Calculated properties

crystal & space group & method & bulk elastic modulus [GPa] \\
\hline
tetragonal VO(AsO$_{4}$) & P4/n & r²SCAN+rVV10 & 53 \\
orthorhombic Hf$_{2}$N$_{2}$Po & Immm & DFT-r2SCAN & 117 \\
tetragonal Mg$_{7}$Zn$_{5}$O$_{12}$ & P4/mmm & DFT-r2SCAN & 177 \\
rhombohedral AuCrO$_{2}$ & R$\bar{3}$m & r²SCAN+U & 182 \\
tetragonal ordered Na$_{0.8}$Li$_{0.2}$F & I4/m & r²SCAN+rVV10 & 60 \\
Sr3Co2O6 & C2/m & r²SCAN+U & 115 \\
tetragonal KNiVS$_{4}$ & P4$_{2}$/mnm & r²SCAN+rVV10 & 24 \\
orthorhombic Ca$_{7}$Cu$_{8}$NiO$_{16}$ & Fmm2 & r²SCAN+U & 121 \\